DFT results

Within B2GP-PLYP-D3(BJ)//ωB97X-D3(BJ), TiCl₄(OH₂) → TiCl₄ + H₂O (gas phase) (remark: not checked against measurements) is found to have a bond dissociation energy at 0 K of 0.29 eV.
anatase TiO₂ with 2 Ti replaced by Sn in a supercell of 8 formula units (one quasi-random structure, cell and atomic positions fully optimized) was studied in DFT-LDA (remark: the same calculation in r2SCAN+rVV10 missed its lab check; these methods wrongly put other TiO2 phases below rutile), where its energy relative to the rutile phase equals 15.7 meV per formula unit.
Within PBE0-D3(BJ)/SMD//B3LYP-D4 with 12 explicit outer waters, the displacement of 2 H₂O from [Ca(H₂O)₈]²⁺(aq) by NO₃⁻(aq) to form [Ca(NO₃)(H₂O)₆]⁺(aq) (ligand, in any protonation state: nitrate) (remark: the same calculation in ωB97M-V/SMD missed its lab check; the method's mean absolute error on like measurements is 2.2 log units) is found to have a log10 of the binding constant at 25 °C of 4.7.
Zn in an interstitial position (Znᵢ) in diamond-cubic germanium was studied in DD-RSH-CAM (remark: a lower state may be missing; this method missed its lab check), where its lowest stable charge equals 0.00 e.
W on Ru's site at the prismatic ⟨a⟩ edge dislocation in Ru (P63/mmc) (Burgers vector 1/3⟨11-20⟩, line along [0001], glide plane (1-100), one defect per 8.5 Å of line) was studied in RPBE on PBEsol geometries (remark: the same calculation in r2SCAN missed its lab check in other metals), where its binding energy to the dislocation (positive if they attract) equals 0.38 eV.
H₂S on fluorinated bixbyite Y₂O₃(111) (3.1 bridging F/nm²) (coverage 0.52 per nm², reacted: split into SH (on Y) and H (on O), 1 S-H bond opened) was studied in rev-vdW-DF2//r2SCAN+rVV10 (remark: not checked against measurements; other products may be lower), where its reactive adsorption energy from the gas (negative if exothermic) equals -1.66 eV.
Within optB88-vdW//rev-vdW-DF2, the reaction SiHCl* → SiCl* + H* on Si/Ti-terminated Ti5Si3(0001) (remark: not checked against measurements; the program warned about an electronic state) is found to have a reaction energy (each species adsorbed separately) of -0.50 eV.
Within transition-state theory on optB88-vdW//r2SCAN+rVV10, the reaction Hf(NMe2)4 → Hf(NMe2)3* + NMe2* (Hf(NMe2)4 = tetrakis(dimethylamido)hafnium) at a full inhibitor layer of acetic acid (bound by AcOH → C2H3O* + O* + ½ H2; 3.9 per nm²) on bare Mo(110) (1.54 nm² cell, gas at 10 Pa) (remark: not checked against measurements; an unconfirmed saddle; with estimated vibrations) is found to have a Arrhenius activation energy of the reaction from the adsorbed state (250 °C) of 0.69 eV, a log10 of the rate constant of the reaction from the adsorbed state in s⁻¹ (250 °C) of 2.4, a log10 of the reverse rate constant in s⁻¹ (250 °C) of -0.4 and a log10 of the forward rate per site in s⁻¹, ignoring the reverse reaction (250 °C) of -3.3.